Relaxed structures from a DFT study of interstitial Be at the Ga core of the 90° Shockley partial in GaAs (F-43m)

They can include metastable forms and reference structures, such as a clean host or a free molecule. Learned potentials proposed many of the starting structures, and made any amorphous part.

The defect in the dipole's cell (As288BeGa288), relaxed in r2SCAN:
577
Lattice="19.6274 -19.6999 0.0151 21.968 19.6999 -0.0305 0 0 16.0337" pbc="T T T"
As 20.431 -16.825 0.032
Ga 22.708 -15.985 0.018
As 15.677 -13.536 0.022
As 22.616 -13.53 0.014
Ga 17.993 -12.713 0.02
As 10.979 -10.261 0.023
As 17.964 -10.25 0.013
As 24.874 -10.224 0.001
Ga 13.308 -9.426 0.005
Ga 20.281 -9.432 0.009
As 20.319 -6.973 0.006
Ga 29.511 -6.192 0.002
Ga 8.59 -6.138 0.013
Ga 15.698 -6.149 0.004
Ga 22.636 -6.147 -0.001
As 36.231 -3.788 -0.009
As 8.496 -3.676 0.007
As 15.828 -3.688 -0.003
Ga 3.81 -2.877 0.022
Ga 18.191 -2.868 0.001
As 18.541 -0.424 -0.004
As 38.254 -0.437 -0.01
Ga 7.869 0.396 0.014
As 35.451 2.816 0.019
As 21.144 2.876 -0.006
As 14.34 3.021 0.009
Ga 30.607 3.598 0.043
Ga 23.483 3.707 -0.014
Ga 37.756 3.702 0.008
Ga 16.646 3.767 0.01
As 30.605 6.092 0.012
As 16.706 6.194 0.004
As 23.585 6.162 -0.006
Ga 32.941 6.945 0.001
Ga 19.007 7.001 0
Ga 25.92 6.967 -0.005
As 12.131 9.402 -0.014
As 19.019 9.444 0.002
As 25.947 9.43 -0.003
Ga 14.429 10.209 0.015
Ga 28.274 10.246 0.003
Ga 21.322 10.262 -0.002
As 14.405 12.642 0.044
As 21.282 12.713 0.001
As 28.243 12.714 -0.008
Ga 16.69 13.475 -0.008
Ga 23.584 13.534 -0.005
As 23.479 15.988 -0.003
Ga 18.855 16.798 -0.004
As 3.476 -0.423 0.083
Ga 1.147 0.42 0.062
Ga 31.888 -3.013 0.154
Ga 14.055 0.629 0.225
As 32.454 -0.625 0.624
Ga 11.758 0.54 1.084
As 34.7 -0.609 1.781
Ga 12.173 -6.068 1.95
As 12.232 -3.568 1.86
As 28.763 -0.471 1.893
Ga 24.331 0.424 1.925
Ga 8.685 7.026 1.942
As 16.98 -16.823 2.036
Ga 19.276 -15.987 2.034
As 19.163 -13.533 2.023
As 26.03 -13.486 1.994
Ga 14.464 -12.757 2.025
Ga 21.462 -12.709 2.016
As 14.462 -10.269 2.015
As 21.432 -10.256 2.01
As 28.303 -10.251 1.987
Ga 30.615 -9.5 1.995
Ga 9.817 -9.408 2.029
Ga 16.794 -9.441 2.019
Ga 23.732 -9.424 2.007
As 30.605 -7.08 1.994
As 16.836 -6.969 2.02
As 23.764 -6.975 2.001
As 9.827 -6.911 2.012
Ga 19.173 -6.155 2.012
Ga 26.072 -6.167 1.992
As 5.024 -3.679 2.033
As 19.303 -3.693 2.013
As 26.164 -3.715 1.98
Ga 35.107 -3.024 2.01
Ga 21.642 -2.856 1.994
Ga 28.473 -2.926 1.98
Ga 7.34 -2.817 2.05
Ga 14.687 -2.831 1.985
As 21.97 -0.409 1.982
Ga 17.539 0.423 2.031
Ga 39.276 0.422 2.016
As 4.221 2.882 2.012
As 10.888 2.861 1.982
As 17.724 2.878 2.008
As 24.641 2.87 1.979
Ga 34.153 3.553 2.011
Ga 20.034 3.711 2.003
Ga 27.024 3.654 1.982
Ga 6.457 3.783 1.96
Ga 13.202 3.77 2.025
As 27.092 6.129 1.992
As 34.099 6.062 2
As 13.243 6.198 2.01
As 20.13 6.164 2.004
Ga 29.442 6.931 2.023
Ga 15.561 6.971 2.01
Ga 22.445 6.988 2.002
As 15.57 9.407 2.018
As 22.474 9.445 2.004
As 29.462 9.423 2.006
Ga 17.863 10.244 2.009
Ga 24.791 10.264 2.002
As 17.823 12.69 2.014
As 24.762 12.726 2.003
Ga 20.112 13.523 2.005
Ga 27.079 13.555 2.001
As 20.003 15.974 2.005
Ga 22.282 16.813 1.997
As 21.974 19.271 2.009
Ga 32.895 -6.303 2.089
As 15.247 -0.414 2.062
Ga 4.623 0.438 2.064
As 31.705 2.758 2.098
As 32.859 -3.883 2.18
As 7.007 -0.354 2.152
Ga 31.034 0.365 2.328
Be 10.273 1.012 3.179
As 11.839 -0.439 3.655
Ga 11.126 -2.849 3.932
Ga 27.666 0.377 3.895
As 20.431 -16.826 4.037
Ga 22.71 -15.983 4.033
As 15.668 -13.552 4.027
As 22.606 -13.537 4.023
Ga 17.986 -12.725 4.025
Ga 24.889 -12.705 4.016
As 10.98 -10.273 4.028
As 17.964 -10.263 4.019
As 24.855 -10.266 4.01
Ga 27.152 -9.472 3.998
Ga 13.3 -9.404 4.01
Ga 20.279 -9.442 4.015
As 20.32 -6.984 4.01
As 27.152 -7.043 3.997
As 13.323 -6.908 3.986
Ga 29.463 -6.328 3.997
Ga 22.633 -6.152 4.003
Ga 15.679 -6.122 4.023
Ga 8.668 -6.05 4.026
As 29.454 -3.919 3.97
As 22.752 -3.698 3.994
As 15.783 -3.65 4.032
As 8.673 -3.531 4.022
Ga 3.786 -2.877 4.026
Ga 18.169 -2.851 4.016
Ga 25.069 -2.875 3.981
As 3.453 -0.42 4.024
As 25.35 -0.425 3.962
As 38.076 -0.433 3.956
Ga 1.119 0.419 4.025
Ga 14.146 0.447 4.039
Ga 20.882 0.425 4.02
Ga 35.676 0.392 3.976
As 28.153 2.813 4.008
As 35.408 2.845 4.01
As 14.307 2.894 3.999
As 21.16 2.876 4.002
As 7.526 3.06 4.015
Ga 16.617 3.71 4.011
Ga 23.5 3.7 3.991
Ga 37.74 3.685 3.999
Ga 9.778 3.919 4.035
As 16.685 6.155 4.015
As 23.601 6.162 3.998
As 9.842 6.311 3.962
Ga 32.94 6.928 4.012
Ga 12.153 7.04 4.011
Ga 18.99 6.981 4.009
Ga 25.936 6.976 3.996
As 19.008 9.43 4.013
As 25.971 9.448 4
As 12.133 9.455 4.005
Ga 14.445 10.207 4.03
Ga 21.312 10.258 4.008
Ga 28.302 10.281 4.007
As 21.27 12.711 4.01
As 28.302 12.77 4
Ga 16.68 13.507 4.024
Ga 23.573 13.533 4.003
As 23.46 15.987 4.002
Ga 18.836 16.817 4.002
As 36.212 -3.748 4.055
As 18.53 -0.407 4.078
Ga 8.107 0.693 4.14
Ga 30.574 3.604 4.096
As 30.594 6.093 4.052
As 14.42 12.626 4.06
Ga 31.677 -3.05 4.171
As 31.15 -0.648 4.588
Ga 10.488 0.628 5.529
As 28.875 -0.64 5.749
As 16.948 -16.83 6.041
Ga 19.254 -16.003 6.037
As 19.149 -13.545 6.033
As 26.029 -13.475 6.039
Ga 14.499 -12.717 6.032
Ga 21.451 -12.722 6.03
As 21.42 -10.267 6.023
As 14.48 -10.244 6.012
As 28.3 -10.242 6.01
Ga 30.608 -9.475 6.026
Ga 9.818 -9.418 6.035
Ga 16.808 -9.432 6.021
Ga 23.718 -9.439 6.014
As 30.594 -7.057 6.025
As 16.85 -6.969 6.013
As 23.743 -6.993 6.01
As 9.826 -6.92 6.032
Ga 19.183 -6.155 6.014
Ga 26.05 -6.203 6.004
Ga 12.172 -6.084 6.012
As 26.111 -3.759 5.992
As 5.017 -3.687 6.018
As 19.315 -3.699 6.008
As 12.235 -3.586 6.006
Ga 28.414 -3.036 5.959
Ga 21.653 -2.864 6.004
Ga 35.037 -2.9 6.046
Ga 7.325 -2.812 6.007
As 6.881 -0.358 5.999
As 21.987 -0.418 6.012
As 34.719 -0.449 6.022
Ga 4.547 0.435 6.012
Ga 24.311 0.429 5.99
Ga 39.214 0.409 5.992
As 4.218 2.886 6.024
As 17.704 2.871 6.021
As 24.627 2.875 6.002
As 10.942 2.997 5.955
Ga 20.028 3.697 6.006
Ga 26.992 3.682 5.992
Ga 13.261 3.756 6.011
As 27.083 6.147 6.007
As 34.149 6.138 6.018
As 13.262 6.191 6.005
As 20.127 6.156 6.009
Ga 8.688 7.035 5.998
Ga 15.569 6.983 6.025
Ga 22.445 6.98 6.003
Ga 29.429 6.954 6.04
As 15.575 9.418 6.036
As 22.474 9.438 6.007
As 29.457 9.436 6.019
Ga 17.868 10.252 6.018
Ga 24.792 10.257 6.004
As 17.825 12.697 6.026
As 24.761 12.72 6.002
Ga 20.109 13.541 6.011
Ga 27.077 13.548 6
As 19.999 15.995 6.011
Ga 22.281 16.827 6.004
As 21.965 19.284 5.991
Ga 32.891 -6.279 6.068
As 32.837 -3.864 6.123
Ga 14.649 -2.791 6.054
Ga 17.34 0.427 6.072
As 31.887 2.834 6.099
Ga 34.226 3.667 6.051
Ga 6.453 3.798 6.059
As 14.932 -0.337 6.197
Ga 32.389 0.424 6.351
As 10.172 -0.425 7.705
Ga 10.828 -2.839 7.918
As 25.497 -0.428 7.934
Ga 27.902 0.391 7.872
As 20.423 -16.83 8.04
Ga 22.701 -15.995 8.044
As 15.67 -13.545 8.041
As 22.609 -13.541 8.033
Ga 17.985 -12.718 8.04
Ga 24.88 -12.671 8.034
As 10.98 -10.269 8.044
As 17.961 -10.255 8.031
As 24.856 -10.238 8.023
Ga 13.31 -9.433 8.022
Ga 20.278 -9.436 8.028
Ga 27.157 -9.445 8.016
As 13.353 -6.954 7.996
As 20.317 -6.977 8.024
As 27.165 -7.015 8.014
Ga 22.634 -6.151 8.019
Ga 29.466 -6.245 8.025
Ga 8.593 -6.135 8.034
Ga 15.7 -6.148 8.019
As 29.481 -3.823 7.998
As 8.504 -3.668 8.031
As 15.83 -3.687 8.012
As 22.758 -3.693 8.013
As 36.188 -3.733 8.044
Ga 3.818 -2.864 8.034
Ga 18.192 -2.869 8.015
Ga 25.082 -2.868 8.002
As 18.537 -0.424 8.016
As 38.165 -0.43 8.02
Ga 1.149 0.415 8.026
Ga 20.862 0.425 7.997
As 28.191 2.838 7.971
As 35.428 2.805 8.039
As 7.616 2.912 8.017
As 21.147 2.874 8.013
As 14.37 3.01 8.033
Ga 23.486 3.704 8.006
Ga 37.728 3.689 8.027
Ga 9.855 3.804 8.001
Ga 16.655 3.769 8.024
As 30.604 6.09 8.039
As 9.841 6.228 7.983
As 16.717 6.199 8.027
As 23.588 6.16 8.012
Ga 32.944 6.932 8.031
Ga 12.141 7.006 8.01
Ga 19.013 7.008 8.015
Ga 25.922 6.967 8.014
As 12.134 9.428 8.005
As 25.95 9.431 8.014
As 19.025 9.452 8.019
Ga 14.432 10.234 8.039
Ga 28.276 10.248 8.025
Ga 21.326 10.273 8.011
As 21.284 12.725 8.01
As 28.247 12.718 8.012
Ga 16.666 13.526 8.022
Ga 23.587 13.546 8.007
As 23.484 16.001 8
Ga 18.823 16.817 8.014
Ga 31.744 -3.003 8.123
As 3.516 -0.407 8.054
Ga 35.802 0.328 8.099
Ga 7.886 0.445 8.064
Ga 30.6 3.598 8.079
As 14.395 12.665 8.07
Ga 13.899 0.629 8.287
As 32.217 -0.688 8.443
Ga 11.667 0.623 9.335
As 12.246 -3.582 9.877
Ga 24.333 0.419 9.945
As 16.972 -16.829 10.049
Ga 19.265 -15.994 10.045
As 19.162 -13.538 10.039
As 26.038 -13.493 10.016
Ga 14.463 -12.76 10.047
Ga 21.46 -12.714 10.035
As 14.463 -10.272 10.033
As 21.429 -10.26 10.03
As 28.306 -10.248 10.012
Ga 30.617 -9.487 10.021
Ga 9.816 -9.406 10.048
Ga 16.793 -9.44 10.036
Ga 23.727 -9.428 10.031
As 30.61 -7.069 10.015
As 16.836 -6.968 10.037
As 23.756 -6.98 10.025
As 9.826 -6.908 10.034
Ga 19.172 -6.153 10.029
Ga 26.063 -6.177 10.02
Ga 12.175 -6.071 9.964
As 5.028 -3.675 10.046
As 19.302 -3.693 10.032
As 26.151 -3.727 10.012
Ga 21.642 -2.856 10.015
Ga 28.457 -2.938 10.004
Ga 14.687 -2.812 9.995
As 28.748 -0.486 9.956
As 21.97 -0.409 9.999
Ga 17.507 0.42 10.042
Ga 39.305 0.413 10.003
As 4.228 2.874 10.027
As 10.972 2.93 9.953
As 17.72 2.875 10.026
As 24.641 2.868 10
Ga 20.028 3.708 10.02
Ga 27.024 3.653 10.003
Ga 6.469 3.772 10.001
Ga 13.212 3.838 10.005
As 34.104 6.047 10.028
As 27.093 6.128 10.011
As 20.131 6.161 10.019
As 13.274 6.25 10.027
Ga 29.445 6.926 10.049
Ga 8.694 7.028 9.985
Ga 15.58 7.005 10.029
Ga 22.444 6.989 10.016
As 15.582 9.436 10.036
As 22.474 9.446 10.017
As 29.463 9.42 10.028
Ga 17.872 10.265 10.022
Ga 24.79 10.268 10.016
As 17.828 12.708 10.019
As 24.762 12.729 10.015
Ga 20.116 13.535 10.014
Ga 27.078 13.561 10.02
As 20.008 15.982 10.006
Ga 22.286 16.816 10.001
As 22.006 19.275 9.989
Ga 32.886 -6.226 10.103
As 32.856 -3.805 10.147
Ga 7.343 -2.802 10.078
Ga 35.093 -2.832 10.057
As 15.217 -0.401 10.068
As 34.641 -0.446 10.085
Ga 4.647 0.428 10.076
As 31.727 2.726 10.108
Ga 34.178 3.527 10.057
As 7.033 -0.343 10.194
Ga 31.059 0.32 10.286
As 11.768 -0.377 11.643
Ga 11.178 -2.766 11.929
Ga 27.646 0.386 11.92
Ga 35.96 0.377 11.916
As 20.427 -16.828 12.049
Ga 22.708 -15.992 12.045
As 15.685 -13.54 12.045
As 22.611 -13.541 12.039
Ga 17.996 -12.715 12.041
Ga 24.895 -12.709 12.033
As 10.979 -10.273 12.046
As 17.968 -10.255 12.036
As 24.86 -10.268 12.03
Ga 27.159 -9.477 12.025
Ga 13.3 -9.402 12.027
Ga 20.282 -9.436 12.033
As 20.32 -6.98 12.029
As 27.16 -7.046 12.022
As 13.321 -6.908 12.003
Ga 29.468 -6.319 12.015
Ga 15.676 -6.119 12.037
Ga 22.632 -6.148 12.025
Ga 8.668 -6.018 12.042
As 29.472 -3.911 11.992
As 22.752 -3.696 12.019
As 36.24 -3.739 12.028
As 15.777 -3.649 12.043
As 8.697 -3.504 12.043
Ga 3.781 -2.884 12.037
Ga 18.161 -2.851 12.032
Ga 25.07 -2.877 12.011
As 3.452 -0.427 12.025
As 25.34 -0.427 11.992
As 38.291 -0.429 12.044
Ga 1.132 0.418 12.022
Ga 14.06 0.407 12.048
Ga 20.874 0.426 12.031
As 28.158 2.813 12.027
As 14.286 2.875 11.986
As 21.153 2.876 12.021
As 7.566 3.004 12.017
Ga 16.585 3.697 12.022
Ga 23.494 3.702 12.007
Ga 37.751 3.7 12.022
Ga 9.845 3.815 11.978
As 16.684 6.147 12.027
As 9.848 6.239 11.975
As 23.598 6.164 12.014
Ga 32.944 6.927 12.027
Ga 12.138 7.034 12.026
Ga 18.986 6.975 12.021
Ga 25.933 6.98 12.011
As 19.009 9.425 12.02
As 12.133 9.454 12.026
As 25.97 9.452 12.015
Ga 14.44 10.229 12.042
Ga 21.311 10.255 12.021
Ga 28.302 10.288 12.023
As 21.271 12.707 12.019
As 28.304 12.776 12.016
Ga 16.69 13.522 12.03
Ga 23.571 13.529 12.016
As 23.457 15.983 12.011
Ga 18.874 16.816 12.022
As 18.527 -0.407 12.081
As 35.457 2.825 12.053
Ga 30.597 3.567 12.105
As 30.604 6.069 12.073
As 14.421 12.654 12.063
Ga 31.7 -3.037 12.168
Ga 8.06 0.615 12.277
As 31.228 -0.635 12.648
Ga 10.3 0.6 13.299
As 28.912 -0.608 13.751
As 34.894 -0.456 13.944
As 19.161 -13.536 14.049
As 26.036 -13.496 14.05
Ga 14.505 -12.71 14.045
Ga 21.46 -12.714 14.043
As 21.428 -10.259 14.039
As 28.313 -10.27 14.029
As 14.481 -10.237 14.031
Ga 30.612 -9.474 14.045
Ga 9.816 -9.409 14.046
Ga 16.809 -9.427 14.038
Ga 23.726 -9.43 14.029
As 16.848 -6.965 14.029
As 23.755 -6.983 14.028
As 30.611 -7.048 14.042
As 9.825 -6.912 14.043
Ga 19.18 -6.153 14.032
Ga 26.064 -6.189 14.021
Ga 12.169 -6.069 14.024
As 4.995 -3.71 14.034
As 19.309 -3.697 14.025
As 26.143 -3.746 14.015
As 12.228 -3.576 14.018
Ga 28.448 -3 13.972
Ga 21.646 -2.861 14.023
Ga 35.106 -2.918 14.025
Ga 7.296 -2.828 14.019
As 21.974 -0.415 14.028
Ga 24.292 0.437 14.004
Ga 39.365 0.427 14.034
As 4.213 2.877 14.036
As 10.937 2.905 13.954
As 17.688 2.871 14.035
As 24.624 2.881 14.017
Ga 13.22 3.727 13.988
Ga 20.015 3.697 14.023
Ga 26.991 3.69 14.001
Ga 34.261 3.677 14.05
Ga 6.463 3.769 14.029
As 34.156 6.145 14.036
As 13.258 6.168 14.012
As 20.121 6.154 14.026
As 27.081 6.154 14.021
Ga 8.707 6.991 14.001
Ga 15.558 6.975 14.028
Ga 22.439 6.977 14.019
Ga 29.431 6.952 14.046
As 15.573 9.412 14.042
As 22.467 9.433 14.023
As 29.458 9.436 14.032
Ga 17.869 10.238 14.026
Ga 24.785 10.25 14.02
As 17.837 12.679 14.023
As 24.749 12.709 14.019
Ga 20.121 13.526 14.03
Ga 27.062 13.535 14.013
As 20.021 15.975 14.028
Ga 22.299 16.818 14.026
As 22.062 19.282 14.035
As 16.973 -16.826 14.064
Ga 19.268 -15.993 14.058
Ga 32.909 -6.266 14.084
As 32.884 -3.839 14.128
Ga 14.64 -2.804 14.071
As 6.744 -0.413 14.069
Ga 4.463 0.416 14.064
Ga 17.356 0.426 14.076
As 31.932 2.8 14.128
As 14.967 -0.353 14.175
Ga 32.631 0.411 14.353
As 10.156 -0.425 15.6
Ga 10.808 -2.813 15.922
As 25.485 -0.42 15.94
Ga 27.885 0.404 15.858
Ga 35.942 0.37 15.95
Ga 24.89 -12.662 16.035
Ga 27.179 -9.425 16.02
As 27.204 -6.983 16.026
As 13.349 -6.945 16.011
As 22.76 -3.69 16.027
As 29.569 -3.741 16.017
Ga 25.084 -2.86 16.009
Ga 20.862 0.428 16.016
As 28.192 2.846 15.979
As 7.572 2.867 16.018
Ga 9.804 3.728 15.951
As 9.843 6.166 16.007
Ga 12.134 6.974 16.013
